Zr_Cu at the (211) twin boundary in θ-CuAl2, solute on the Cu site 0.7 Å away from the interface plane, boundary area of 0.74 nm² per solute atom | r²SCAN (remark: not checked against measurements; a lower, rearranged form isn't counted) | segregation energy from a substitutional site in bulk CuAl2 (negative if bound) -0.84 eV